Computed values

PET-OMAD-S (machine-learned potential) run on Au₃In₂GaSb₂ (Pmm2) finished: S-wave velocity of the polycrystalline material = 1.177 km/s, ΘD (elastic) = 138.2 K
PET-MAD-S 1.6 (machine-learned potential) run on Mg₃Zn₂CdS₃Se₃ (Cm) finished: S-wave velocity of the polycrystalline material = 2.416 km/s, ΘD (elastic) = 280.8 K
SevenNet-0 (machine-learned potential) run on InGaScAlO₆ (Cm) finished: S-wave velocity of the polycrystalline material = 3.498 km/s, ΘD (elastic) = 506.2 K
PET-OMAD-S (machine-learned potential) run on MgCd₂Hg₃S₆ (Cm) finished: S-wave velocity of the polycrystalline material = 1.638 km/s, ΘD (elastic) = 189.2 K
MACE-MPA-0 (machine-learned potential) run on ZrFe6Si5Ge (P-6m2) (remark: not the ground state) finished: S-wave velocity of the polycrystalline material = 3.949 km/s, ΘD (elastic) = 561.2 K
PET-OMat-S (machine-learned potential) run on HfZrV4H8 (I-4) finished: S-wave velocity of the polycrystalline material = 2.989 km/s, ΘD (elastic) = 493.0 K
PBEsol run on GaAl₄P₄As (R3m) finished: S-wave velocity of the polycrystalline material = 3.898 km/s, ΘD (elastic) = 469.2 K
SevenNet-0+D3(BJ) (machine-learned potential) run on Cd2ZnHgTe4 (Cm) finished: S-wave velocity of the polycrystalline material = 1.179 km/s, ΘD (elastic) = 123.8 K